Calculated properties

Within DD-r²SCAN, an oxygen vacancy (V(O)) in cubic scandium oxide (net magnetization 1 μB (q = +1), 0 μB (q = 0)) (remark: such values missed their lab check) is found to have a lattice relaxation energy in charge state +1, starting from the relaxed structure of charge state 0 of 0.90 eV, an electron–phonon coupling strength (Huang–Rhys factor) in charge state +1, from the geometry of charge state 0 of 16, an effective phonon energy at charge +1, +1/0 configuration coordinate of 49 meV, a lattice relaxation energy in charge state 0, starting from the relaxed structure of charge state +1 of 0.87 eV, an electron–phonon coupling strength (Huang–Rhys factor) in charge state 0, from the geometry of charge state +1 of 15 and an effective phonon energy at charge 0, +1/0 configuration coordinate of 48 meV.

The sulfur-vacancy pair (S(O)–V(O)) in monoclinic hafnium oxide (space group P21/c, no. 14) (O sites with 3 Hf ligands, mean bond length 2.08 Å, and 3 Hf ligands, mean bond length 2.08 Å, net spin moment 1 μB when the charge is -1 and 0 μB when it is -2) was studied in HISS (remark: it has rearranged away from the named sites; one charge is never the lowest (negative U); such values missed their lab check), where its lattice relaxation energy in charge state -1, starting from the relaxed structure of charge state -2 equals 0.82 eV, its electron–phonon coupling strength (Huang–Rhys factor) in charge state -1, from the geometry of charge state -2 equals 30, its effective phonon energy at charge -1, -1/-2 configuration coordinate equals 20 meV, its lattice relaxation energy in charge state -2, starting from the relaxed structure of charge state -1 equals 0.72 eV, its electron–phonon coupling strength (Huang–Rhys factor) in charge state -2, from the geometry of charge state -1 equals 25 and its effective phonon energy at charge -2, -1/-2 configuration coordinate equals 20 meV.

Within DFT (r2SCAN), a carbon atom occupying an oxygen lattice site (C(O)) in ordered Hf0.5Zr0.5O2 (space group Pc, no. 7) (O site, 2 Hf + 2 Zr neighbours at a mean 2.19 Å, net moment 0 μB at charge +2 and 1 μB at charge +1, metastable form at charge +1) (remark: it has rearranged away from the named sites; one charge is never the lowest (negative U); such values missed their lab check) is found to have a lattice relaxation energy in charge state +2, starting from the relaxed structure of charge state +1 of 1.01 eV, an electron–phonon coupling strength (Huang–Rhys factor) in charge state +2, from the geometry of charge state +1 of 32, an effective phonon energy at charge +2, +2/+1 configuration coordinate of 25 meV and an effective phonon energy at charge +1, +2/+1 configuration coordinate of 26 meV.

Within hybrid DFT (HSE06), an oxygen vacancy (V(O)) in zircon (ZrSiO4) (net magnetization 0 μB (q = +2), 1 μB (q = +1)) (remark: one charge is never the lowest (negative U); such values missed their lab check) is found to have a lattice relaxation energy in charge state +2, starting from the relaxed structure of charge state +1 of 2.69 eV and a lattice relaxation energy in charge state +1, starting from the relaxed structure of charge state +2 of 1.67 eV.